- Ag6LiInS4 (I222): PBE+D3(BJ) (remark: doubtful: it includes the strain energy of another functional's geometry) mixing energy relative to Ag3LiS2 and Ag3InS2 in the Ibam structure -3.139 meV/atom